Simulation summary

formula	symmetry	method	result
Ta4CN	P312	r2SCAN+rVV10	density 15.46 g/cm³; energy above competing phases 16 meV/atom; cohesive energy 8.54 eV/atom; states at Fermi level 0.30 per eV per atom
Th2Zr2Ir	I4/mmm	r2SCAN	density 11.15 g/cm³; energy above competing phases 232 meV/atom; cohesive energy 6.31 eV/atom; states at Fermi level 0.79 per eV per atom
TaW2B6	R-3m	r2SCAN	density 12.38 g/cm³; energy above competing phases 54 meV/atom; cohesive energy 7.23 eV/atom; states at Fermi level 0.29 per eV per atom
Sc2NbMoC3H	R3m	r2SCAN	density 5.73 g/cm³; energy above competing phases -9 meV/atom; cohesive energy 6.32 eV/atom; states at Fermi level 0.16 per eV per atom
Hf3CN	R3m, #160	r2SCAN+rVV10	density 13.08 g/cm³; energy above competing phases 19 meV/atom; cohesive energy 7.82 eV/atom; states at Fermi level 0.61 per eV per atom
pyrite-type ZnS2	-	r2SCAN	density 4.09 g/cm³; energy above competing phases 145 meV/atom; cohesive energy 2.97 eV/atom
BiMgZnInO6	R3, #146	r2SCAN	density 7.12 g/cm³; energy above competing phases 34 meV/atom; cohesive energy 4.18 eV/atom
Ti2Ni8IrPtAl4	Pmmm, #47	r2SCAN	density 8.98 g/cm³; energy above competing phases 106 meV/atom; cohesive energy 5.18 eV/atom; states at Fermi level 0.28 per eV per atom
ZrGe3	Cmcm, #63	r2SCAN	density 6.99 g/cm³; energy above competing phases 99 meV/atom; cohesive energy 4.70 eV/atom; states at Fermi level 0.24 per eV per atom
BaCuAlSi2S7	P61	r2SCAN	density 3.20 g/cm³; cohesive energy 4.44 eV/atom
Ti3NbC3H	R3m, #160	r2SCAN	density 5.48 g/cm³; energy above competing phases 4 meV/atom; cohesive energy 6.59 eV/atom; states at Fermi level 0.19 per eV per atom
Ti2Ge	I4/mcm, #140	r2SCAN	density 5.77 g/cm³; energy above competing phases 60 meV/atom; cohesive energy 5.03 eV/atom; states at Fermi level 0.43 per eV per atom